Calculated properties

With hybrid DFT (HSE06), we obtain for the (0001) surface plane of D019 La3Al (film 10.7 angstroms in thickness) a density of states within about 0.2 eV of the Fermi level of 0.793 states/eV per atom.
Calculations on Cs2AgPbBr3Cl3 (No. 42) with hybrid DFT (HSE06) yield a formation energy of -1.31 eV/atom.
With HSEsol, we obtain for dysprosium niobium oxide (DyNbO4) (No. 15) (remark: doubtful) an electron effective mass of 1.39 m_e.
With DFT-PBEsol, we obtain for francium rubidium bromide (Fr4RbBr5) (No. 71) a lowest optical phonon at the zone centre (negative if imaginary) of 19.45 cm⁻¹.